Calculated properties

HfSnS₄ (P-3m1), neutral Hf antisite on the Sn site, supercell size: 24 atoms
functional: HSE06
calculated largest spacing between adjacent energy levels near the Fermi level: 1.231 eV
calculated electronic gap between occupied and empty levels: 1.231 eV

Hg₃S₂Te (P3m1)
functional: PET-MAD-S 1.6 (machine-learned potential)
enthalpy of formation: -0.18 eV per atom

ordered Si₀.₅Ge₀.₅ (P-3m1), neutral Ge antisite on the Si site (next to 4 Si), (0001)-oriented, in-plane biaxial strain of -1.2%, supercell size 32 atoms
functional: HSE06
calculated largest spacing between adjacent energy levels near the Fermi level: 0.717 eV
calculated electronic gap between occupied and empty levels: 0.717 eV
observed: Si0.5Ge0.5 (alloy, amorphous): optical gap = 1.45 eV (film, hydrogenated a-Si,Ge:H, about 50 at.% Ge, glow discharge, Tauc plot)

Mg₂ZnO₃ (P-3m1), (11-20) face, 9.0 Å slab
functional: r2SCAN
calculated minimum direct band gap: 1.988 eV